Compound & Symmetry & System & Functional & Remark & Result \\
\hline
α-cristobalite SiO2(101) with 4.9 single silanols per nm² & - & surface O atom (bonded to H and Si, and to Zr of the adsorbate; level with the adsorbate-free surface's top heavy atom) beside reacted Zr(NMe2)4 (turned into C8H26N4Zr (with H2 from the slab, on O)), coverage 0.61 per nm² & r2SCAN ΔSCF on r2SCAN+rVV10 geometries & its lab check passed, but had no case like this; other products may be lower & EB(O 1s) (adsorbate-free surface E_vac = 0, calibrated to one experimental line) 539.28 eV; binding energy offset of the oxygen 1s photoemission peak from the substrate's own peak 1.30 eV; O 1s CLS in the initial-state approximation, relative to the substrate peak 1.17 eV; O 1s XPS shift due to final-state effects, measured from the substrate's own peak 0.13 eV \\
wurtzite AlN & - & Be_Al–v_Al complex, total magnetic moment 0 μB for q = -2 and 1 μB for q = -3 & HISS & the spin is unsure; may be a broken-symmetry spin state; the pair isn't bound at some charges; such values missed their lab check & reorganisation energy λ for q = -2, starting at the q = -3 equilibrium geometry 0.89 eV; Huang–Rhys factor in charge state -2, starting from the geometry of charge state -3 14; effective phonon frequency ħΩ for charge state -2 in the -2/-3 configuration coordinate diagram 58 meV; reorganisation energy λ for q = -3, starting at the q = -2 equilibrium geometry 0.92 eV; Huang–Rhys factor in charge state -3, starting from the geometry of charge state -2 14; effective phonon frequency ħΩ for charge state -3 in the -2/-3 configuration coordinate diagram 61 meV \\
amorphous SiO2 on amorphous InGaZnO4 & - & Ga atom (bonded to 4 O at 1.81 to 1.93 Å; 3.2 Å from the defect's centre; 3.6 Å into the amorphous InGaZnO4 from the interface) at an O vacancy (charge +2; 1.3 Å into the amorphous InGaZnO4 from the interface) in a stack & HSE06 hybrid DFT & one small model of the interface; includes a wider rearrangement of the stack; atoms move off their sites & gallium partial atomic charge (IAO scheme, ground state) 1.09 e \\
surface reaction HCOOH_ads → COOH_ads + H_ads on Mo(110) with 6.2 × 10¹⁴ cm⁻² of preadsorbed O & - & surface cell area 1.12 nm² & harmonic transition-state theory on optB88-vdW//rev-vdW-DF2 & the same calculation in rev-vdW-DF2 missed its lab check on clean surfaces' barriers; the barrier may be too high, as the path starts above the reactants' lowest state; the layer rearranges into a higher form than its reference, and a lower one may exist & log10(k_rev/s⁻¹) at 300 °C, per site at unit coverages 5.4 \\
ferroelectric Pca21-phase Hf₀.₂₅Zr₀.₇₅O₂ with uncompensated V_O (6.25% of O sites) & - & cell relaxed to zero stress, single Zr₂₄Hf₈O₆₀ SQS, all units switched together through Pbcm, oxygen penetrating the cation planes & HSE06 on r2SCAN+rVV10 geometries & not checked against measurements & energy barrier for polarization reversal 143.7 meV per formula unit \\
CdTe & No. 216 & Fe_Cd at the (111) intrinsic stacking fault, defect charge of +1 & r2SCAN meta-GGA & not checked against measurements & dopant segregation energy at the site closest to the fault plane, taken from the side of the polar fault with the lower dopant energy, negative values meaning segregation is favored 0.008 eV; dopant segregation energy at the most favorable site near the fault, taken from the side of the polar fault with the lower dopant energy, negative values meaning segregation is favored 0.005 eV \\
a-InGaZnO₄ & - & Zn atom (bonded to 5 O; 3.69 Å from the defect) at an O vacancy holding two H (charge +2; as one H on metal and a hydroxyl; the missing O was bonded to 3 In and 1 Ga; nearest metals In at 2.1 Å, In at 2.2 Å, Ga at 2.3 Å, In at 2.4 Å and Ga at 3.4 Å) & r2SCAN meta-GGA & not checked against measurements; a learned potential made the glass; without the cell's charged background, about 0.2 eV higher per unit of positive charge; with the core hole its sign may differ & Zn 1s binding energy shift in the initial-state approximation, relative to the Zn mean in the pristine film 0.11 eV; change in the atom's initial-state Zn 1s binding energy on introducing the defect 0.19 eV \\
SiCl2 adsorbed on Si-terminated C54-TiSi2(111) precovered with 17.6 Si per nm² & - & 1.36 nm² cell & rev-vdW-DF2 & the surface itself rearranges; the layer rearranges into a lower form than its reference; the layer has a lower arrangement that the search missed; the search may have missed a lower arrangement of the layer & q_Bader(ads) -0.18 e; work-function difference between the surface with and without the adsorbate 0.34 eV; ω_max of the adsorbate (harmonic) 511 1/cm \\
an isolated pair of neutral Cd and Xe atoms & - & lowest electronic state found, relative to the separate atoms & scalar-relativistic PBE0 & not checked against measurements & interatomic potential energy U(r) at r = 0.35 Å 9449.3 eV; interatomic potential energy U(r) at r = 0.4 Å 6593.9 eV; interatomic potential energy U(r) at r = 0.45 Å 4783.9 eV; interatomic potential energy U(r) at r = 0.5 Å 3547.2 eV; interatomic potential energy U(r) at r = 0.6 Å 2007.9 eV; interatomic potential energy U(r) at r = 0.7 Å 1176.8 eV \\
clean Si(100)-p(2×2) buckled-dimer surface after addition of 8.5 Cl atoms per nm² & - & recoil ejection of SiCl3 from the surface, individual trajectory after a 3.378 eV surface-normal kick toward the vacuum on SiCl₃ as a whole, linked to the slab by 1 Si–Si bond, its Si located 1.35 Å below the uppermost atom, 1.18 nm² cell at 0 K & r2SCAN molecular dynamics & may be off, as the trajectory didn't conserve energy well & ΔE_pot at 23.68 fs 0.43 eV; ΔE_pot at 51.5 fs 1.16 eV; ΔE_pot at 87.27 fs 2.08 eV; ΔE_pot at 158.82 fs 2.81 eV; ΔE_pot at 425.12 fs 2.98 eV \\
GaAs & No. 216 & ordered alloy formed by replacing 1 out of every 4 As atoms with P, Ga₄As₃P (P4̄3m), uncharged cell, stretched in the [111] direction with all other strains free to relax & r2SCAN meta-GGA & on a coarse k-mesh that may miss the band edges & Eg at the highest stress reached in r2SCAN (highest filled to lowest empty state, 0 if the impurity supplies carriers) 0.00 eV \\
the gas-phase reaction GaF3 + NH3 → GaF2(NH2) + HF & - & - & ωB97M-V//PBE0-D3(BJ) & not checked against measurements & reaction enthalpy at 298 K 18.1 kJ mol⁻¹; reaction Gibbs free energy at 298 K and 1 bar 17 kJ mol⁻¹; reaction Gibbs free energy at 500 K and 1 bar 16 kJ mol⁻¹; reaction Gibbs free energy at 700 K and 1 bar 14 kJ mol⁻¹ \\
hexagonal close-packed Ru & - & Nᵢ diffusion, path: the lowest for long-range travel along one line & DFT (PBEsol) & a rival form or path lies close; this method missed its lab check & migration energy Em at ΔV/V0 = -1.5% (hydrostatic) 1.138 eV; migration energy Em at ΔV/V0 = +1.5% (hydrostatic) 0.997 eV; migration energy at -2% biaxial strain in the (001) plane 1.646 eV; migration energy at +2% biaxial strain in the (001) plane 0.658 eV; hopping barrier at ε = -1% under uniaxial stress σ ∥ [100] 1.153 eV; hopping barrier at ε = +1% under uniaxial stress σ ∥ [100] 0.974 eV \\
(325̄1) TB in hcp-Hf & - & - & LAK + Landauer transport & the same calculation in r2SCAN missed its lab check & specific resistance (resistance × area) 2.09 fΩ m²; average probability of electron reflection 51.6 %; conductance per area from the Landauer formula 0.2470 ×10¹⁵ S/m² \\
wurtzite-type AlN with calcium substituted on 16.7% and tin on 16.7% of the cation sites & - & σ = 0, monodomain, single SQS configuration, Al₃₂Ca₈Sn₈N₄₈ & r2SCAN meta-GGA & not checked against measurements & e33 1.33 C/m²; e31 -0.62 C/m²; e15 -0.36 C/m²; substrate-clamped piezoelectric coefficient (e31,f) -1.13 C/m² \\
an isolated pair of neutral Br and Rb atoms & - & lowest electronic state found & scalar-relativistic r2SCAN & - & excitation energy from the lowest to the next electron configuration found at 1.1 Å 0.53 eV; excitation energy from the lowest to the next electron configuration found at 1.2 Å 0.49 eV; excitation energy from the lowest to the next electron configuration found at 1.3 Å 0.07 eV; excitation energy from the lowest to the next electron configuration found at 1.4 Å 0.09 eV \\